compound & symmetry & case & functional & result \\
\hline
Sn3CGe2 & P-4m2 & - & HSE & electronic density of states near the Fermi level (within about 0.4 eV) 0.074 states/eV per atom \\
ordered In0.5Al0.5Cl3 & C2 & uniaxially strained by +1.5% along [100] & EV93 & photon energy at which the absorption coefficient reaches 10 μm⁻¹ 4.632 eV; optical reflectance for 589 nm light 9.008 %; index of refraction n for 589 nm light 1.858; extinction coefficient at 589 nm 0.000; index of refraction n for 193 nm light 2.291; extinction coefficient at 193 nm 0.298 \\